Task: estimate the r2SCAN+rVV10 result for the reaction Ti-O + H2S → Ti-SH + H-O of one molecule with one Ti-O bond in amorphous TiO2 (at one 2.08 Å bond picked for a low transition state and for a low product, with the attacked Ti bonded to 5 O, and the leaving O to 2 Ti at an angle of 143° to the bond) (remark: barely checked against measurements; a learned potential made the glass; other bonds change too; probably about 0.2 eV too low, to judge by coupled cluster on molecules; the search is unsure in glasses with a metal; includes the molecule's move from another atom, where it may react more easily; the attacked bond doesn't fully break).
Answer: E_a (from the molecule's lowest state next to the bond) 0.41 eV